Within r2SCAN, Al10CaFe2 (space group Cmcm) is found to have a ρλ product along the least favorable axis of 50.9 ×10⁻¹⁶ Ω m² and a transport spin polarization P_t of 75 %.
Au2Ca5Sb (space group I4/mcm) was studied in r2SCAN, where its ρλ product along the least favorable axis equals 38.9 ×10⁻¹⁶ Ω m² and its transport spin polarization P_t equals 18 %.